Simulation summary

crystal & symmetry & system & functional & remark & result \\
\hline
orthorhombic FeRu₃Ga₁₂ & Amm2 & (001) biaxial strain, ε = +1.2% & r2SCAN & - & calculated smallest direct gap 0.765 eV \\
trigonal KAsS₂ & P3̄m1 & - & PBEsol & - & bulk modulus 50 GPa \\
cubic YCu₄Al & F4̄3m & - & LDA & - & density of states within about 0.2 eV of the Fermi level 0.148 states/eV per atom \\
monoclinic Rh₂Co₃Ni & C2/m & uniaxially strained by +2% along [001] & r2SCAN & - & lattice constant a 8.412 Å; lattice constant b 2.589 Å; lattice constant c 7.360 Å; density 10.10 g/cm³; mean distance to the nearest neighbour 2.525 Å; shortest distance from Rh to its first shell of neighbours 2.531 Å \\
tetragonal HfRuGa₅ & P4/mmm & - & r2SCAN & - & volume 17 Å³/atom \\
hexagonal AgCu & P6₃/mmc & constrained to the SnCu lattice & LDA & without LO-TO splitting & highest zone-center phonon 217 cm-1 \\
Ag5F4Br & I4/m & - & r²SCAN+D3(BJ) & - & calculated band gap 0.3 eV \\
tetragonal PoAlGaO₄ & I4̄m2 & - & SCAN+rVV10 & - & volume 19 Å³/atom \\